DFT results

crystal & space group & system & functional & remark & result \\
\hline
hexagonal AgPdLa$_{2}$Ge$_{2}$ (11-20) & P-6m2 & 4.4 Å slab & HISS & - & calculated band gap 0.00 eV \\
hexagonal AlLaGe & P6$_{3}$/mmc & Hf substituting for La (site 1 of 2), sublattice concentration 1/12 & DFT (r2SCAN) & - & lattice constant a 4.270 Å; lattice constant c 17.63 Å; mean distance from the doped site to its 12 nearest neighbours 3.202 Å; change in volume per atom -2.138 % \\
tetragonal Ni$_{4}$ZrHf$_{2}$Sb$_{4}$ & I-42m & neutral Sb-on-Hf antisite, 33-site supercell, all Δμ = 0 relative to the elemental phases & hybrid DFT (HSE06) & doubtful: it includes the strain energy of another functional's geometry & formation energy 3.45 eV \\
monoclinic Pb$_{6}$S$_{5}$Te & C2/m & - & hybrid DFT (HSE06) & - & lattice constant a 7.415 Å; lattice constant b 12.92 Å; lattice constant c 7.431 Å; density 7.590 g/cm³; mean distance to the nearest neighbour 2.954 Å; β of the conventional cell 109.7 ° \\